First-principles data

Zr-W compound ZrW2 in Fd-3m, vanadium substituting for tungsten, 1 in 16 by PBE → DOS within ~0.4 eV of EF 0.547 states/eV per atom
tantalum vanadium carbide (TaVC) in P-3m1, molybdenum substituting for vanadium, 1 in 8 by r2SCAN → DOS within ~0.4 eV of EF 0.398 states/eV per atom